Computed values

[PET-OMAD-S (machine-learned potential)] Y2AgGe (Amm2): average volume per atom = 23.3 Å³/atom